Computed values

PBE run on α′-Ag3In (space group Pm-3m) finished: polycrystalline transverse sound velocity = 1.480 km s⁻¹, Debye temperature ΘD from the average sound velocity = 186.3 K
r²SCAN+rVV10 run on ordered Mg0.5Cd0.5Te (space group R3m) finished: volume per atom = 34 Å³/atom
PBE+U run on Rb2LiCrF6 (space group Fm-3m) finished: net magnetization = 0.3 Bohr magnetons per atom
PBE run on AuAg (space group R-3m) finished: computed band gap Eg = 0.0 eV